Calculated properties

## MoReS4, sheet, +0.8% biaxial strain in its plane
r2SCAN meta-GGA results
E_vac − EF: 4.63 eV